Compound & Symmetry & Case & Method & Remark & Result \\
\hline
ScCu₄ZnAl₂ & P4/mmm, no. 123 & - & SG4 & - & density of states within about 0.2 eV of the Fermi level 0.387 states/eV per atom \\
Rh₃Cd₂Sb & P3̄m1, no. 164 & using the Rh₃Zn₂Sb cell parameters & r2SCAN-L & - & density of states within about 0.2 eV of the Fermi level 0.569 states/eV per atom \\
SrCaN4 & C2 & -1% uniaxial strain along [010] & HSE06 & - & density of states within about 0.2 eV of the Fermi level 0.367 states/eV per atom; energy relative to the unstrained cell 0.290 meV/atom; uniaxial stress, positive in tension -0.638 GPa \\
W₂P & I4/mcm, no. 140 & - & HSE12s & - & density of states within about 0.2 eV of the Fermi level 0.552 states/eV per atom \\
Cu2CdSnS2Te2 & Fmm2 & at 2 GPa & LDA & - & density of states within about 0.2 eV of the Fermi level 0.066 states/eV per atom \\
TaRuNiCu & Pmmm & -2.4% biaxial strain in the (001) plane, other dimensions held & HISS & - & density of states within about 0.2 eV of the Fermi level 0.105 states/eV per atom; energy relative to the unstrained cell 31.23 meV/atom; mean in-plane stress, positive in tension -17.02 GPa \\
Pd3Si2 & P-3m1 & - & MS-PBEl & - & density of states within about 0.2 eV of the Fermi level 0.484 states/eV per atom \\
HfV3P2 & I4mm & -1.5% biaxial strain in the (110) plane & MS-B86bl & - & density of states within about 0.2 eV of the Fermi level 0.689 states/eV per atom; energy relative to the unstrained cell 9.734 meV/atom; mean in-plane stress, positive in tension -7.443 GPa \\
TaPt₂ & Cmcm, no. 63 & ε_[100] = -0.75%, uniaxial & optB88-vdW & - & density of states within about 0.2 eV of the Fermi level 0.424 states/eV per atom; energy relative to the unstrained cell 2.163 meV/atom; uniaxial stress, positive in tension -2.918 GPa \\
LaPt3Al2 & P6/mmm & - & HSE12s & - & density of states within about 0.2 eV of the Fermi level 0.304 states/eV per atom \\
TaNbGe & Fmmm, no. 69 & - & vdW-DF-C09 & - & density of states within about 0.2 eV of the Fermi level 0.648 states/eV per atom \\
WNbCSn & P3̄m1, no. 164 & - & rev-vdW-DF2 & - & density of states within about 0.2 eV of the Fermi level 0.566 states/eV per atom \\
Ag₂LaPtGa & I4mm, no. 107 & using the Mg₂LaPtGa cell parameters & PBEsol & - & density of states within about 0.2 eV of the Fermi level 0.423 states/eV per atom; Drude plasma energy (mean over directions) 3.924 eV; Drude plasma energy (in the basal plane) 3.937 eV; Drude plasma energy (along c) 3.899 eV; resistivity times mean free path, ρλ (mean over directions) 20.02 10⁻¹⁶ Ω m²; resistivity times mean free path, ρλ (in the basal plane) 19.40 10⁻¹⁶ Ω m² \\
ordered In₀.₅Al₀.₅Si & P4/mmm, no. 123 & - & HSE06 & doubtful: it relaxed to a cell whose proportions differ from the given one's by over 8% & density of states within about 0.2 eV of the Fermi level 0.335 states/eV per atom; mean Fermi velocity 10.94 10⁵ m/s \\
Ti4Ru3Ag & Pmmm & - & PBEsol & - & density of states within about 0.2 eV of the Fermi level 0.688 states/eV per atom; shear modulus (Hill average) 48.39 GPa; Young's modulus (Hill average) 134.4 GPa; Poisson's ratio (Hill average) 0.389; longitudinal speed of sound in a polycrystal 5.592 km/s; transverse speed of sound in a polycrystal 2.385 km/s \\
TiIr₂Au & P4/mmm, no. 123 & - & PBEsol & - & density of states within about 0.2 eV of the Fermi level 0.659 states/eV per atom; mean Fermi velocity 3.699 10⁵ m/s; shear modulus (Hill average) 139.6 GPa; Young's modulus (Hill average) 358.4 GPa; elastic constant C11 414.0 GPa; elastic constant C12 196.6 GPa \\